ZrNbTe$_{4}$ (space group P2/m, monoclinic) by r2SCAN+D4 (remark: the magnetic order is undecided) => maximum magnetic moment on an individual atom 0.10 Bohr magnetons, volume magnetization μ$_{0M}$ 0.01 T, magnitude of the spin polarisation P at the Fermi energy 9 %, magnetic energy difference ΔE = E$_{other}$ − E$_{FM}$ (lowest-energy other order) -2 meV per magnetic atom
RbMnFeF$_{6}$ (space group P4/nmm, tetragonal) by r2SCAN+U => maximum magnetic moment on an individual atom 4.13 Bohr magnetons, volume magnetization μ$_{0M}$ 0.00 T, magnetic energy difference ΔE = E$_{other}$ − E$_{FM}$ (lowest-energy other order) -113 meV per magnetic atom
CeFe2GeC (space group Cmcm, orthorhombic) by DFT-r2SCAN => maximum magnetic moment on an individual atom 2.26 Bohr magnetons, volume magnetization μ$_{0M}$ 0.00 T, magnitude of the spin polarisation P at the Fermi energy 0.0 %, magnetic energy difference ΔE = E$_{other}$ − E$_{FM}$ (lowest-energy other order) -130 meV per magnetic atom
MnNbBr$_{6}$ (space group R3, rhombohedral) by r2SCAN+U+rVV10 (remark: the magnetic order is undecided) => maximum magnetic moment on an individual atom 4.53 Bohr magnetons, volume magnetization μ$_{0M}$ 0.30 T, magnetic energy difference ΔE = E$_{other}$ − E$_{FM}$ (lowest-energy other order) 1 meV per magnetic atom
Na2MnI4 (space group Pbam) by r2SCAN+U+rVV10 => maximum magnetic moment on an individual atom 4.63 Bohr magnetons, volume magnetization μ$_{0M}$ 0.00 T, magnetic energy difference ΔE = E$_{other}$ − E$_{FM}$ (lowest-energy other order) -1 meV per magnetic atom
CsOsTeO$_{6}$ (space group Imma, orthorhombic) by r2SCAN+rVV10 => maximum magnetic moment on an individual atom 1.12 Bohr magnetons, volume magnetization μ$_{0M}$ 0.00 T, magnetic energy difference ΔE = E$_{other}$ − E$_{FM}$ (lowest-energy other order) -157.1 meV per magnetic atom
NaFe$_{2}$O$_{3}$ (space group P2, monoclinic) by r2SCAN+U => maximum magnetic moment on an individual atom 3.86 Bohr magnetons, volume magnetization μ$_{0M}$ 0.00 T, magnetic energy difference ΔE = E$_{other}$ − E$_{FM}$ (lowest-energy other order) -39.3 meV per magnetic atom
MnNiAs2 (space group P-3m1) by DFT-r2SCAN => maximum magnetic moment on an individual atom 3.52 Bohr magnetons, volume magnetization μ$_{0M}$ 0.00 T, magnitude of the spin polarisation P at the Fermi energy 0.0 %, magnetic energy difference ΔE = E$_{other}$ − E$_{FM}$ (lowest-energy other order) -76 meV per magnetic atom
SrCaMnSb$_{2}$ (space group Pna2$_{1}$, orthorhombic) by DFT-r2SCAN => maximum magnetic moment on an individual atom 4.15 Bohr magnetons, volume magnetization μ$_{0M}$ 0.00 T, magnetic energy difference ΔE = E$_{other}$ − E$_{FM}$ (lowest-energy other order) -95.2 meV per magnetic atom
EuMgRuH$_{6}$ (space group F$\bar{4}$3m, cubic) by DFT-r2SCAN => maximum magnetic moment on an individual atom 6.64 Bohr magnetons, volume magnetization μ$_{0M}$ 0.92 T, magnetic energy difference ΔE = E$_{other}$ − E$_{FM}$ (lowest-energy other order) 4 meV per magnetic atom
NiCo3ScO8 (space group C2/m) by r2SCAN+U => maximum magnetic moment on an individual atom 1.70 Bohr magnetons, magnetic energy difference ΔE = E$_{other}$ − E$_{FM}$ (lowest-energy other order) -17 meV per magnetic atom
GdFeO3-type BiMnO$_{3}$ by r2SCAN+U => maximum magnetic moment on an individual atom 3.39 Bohr magnetons, volume magnetization μ$_{0M}$ 0.77 T, magnetic energy difference ΔE = E$_{other}$ − E$_{FM}$ (lowest-energy other order) 11 meV per magnetic atom [expt.: BiMnO3 (monoclinic perovskite, C2): ordered moment 3.2 μB (for Mn, 20 K, neutron powder diffraction); BiMnO3 (monoclinic perovskite, C2/c): saturation moment per atom 0.72 μB]